r²SCAN+rVV10 predicts that Ba2IrGa2 (R-3m) has an average Ba Bader charge of 0.79 e, an average Ir Bader charge of -1.52 e and an average Ga Bader charge of -0.03 e.